Simulation summary

crystal, symmetry, case, theory, remark, result
Mg₂AgZn₃, #166, -, r2SCAN meta-GGA, -, average volume per atom 17 Å³ per atom
LuO, #194, -, MS-B86bl, -, average volume per atom 13 Å³ per atom
Na₂YAgI₅Br, #1, -, MACE-MPA-0 (machine-learned potential), -, average volume per atom 40 Å³ per atom
Ni₅Al₃, #65, under biaxial strain of -1% in the (100) plane, DFT (PBEsol), without LO-TO splitting, highest-frequency Γ mode without LO–TO splitting 407 cm^-1